Computed values

Q: What does r2SCAN with HSE06 band edges give for P on Si's site in CaAlSiO4F (C2/c)?
A: The unpaired electrons (charge +1) is 0.00, the unpaired electrons (charge 0) is 1 and the unpaired electrons (charge -1) is 0.00.

Q: What does r2SCAN with HSE06 band edges give for substitutional La on the Ca site (LaCa) in barium calcium tungstate (I4/m) (remark: further charges may be stable)?
A: The unpaired electrons (charge +1) is 0.00 and the unpaired electrons (charge 0) is 1.